| crystal | case | theory | remark | log10 θ_mol,eq (fractional, non-reactive) at 250 °C |
|---|---|---|---|---|
| SiOCH model surface of methylated a-SiO₂ (2.8 Si-CH₃/nm², 1.4 OH/nm²) | hexafluoroacetylacetone (enol) adsorbed, 1.45 nm² cell, gas at 10 Pa | transition-state theory on r2SCAN+rVV10 | not checked against measurements; one patch of a glass that a learned potential made; the slab may have a lower form | -6.8 |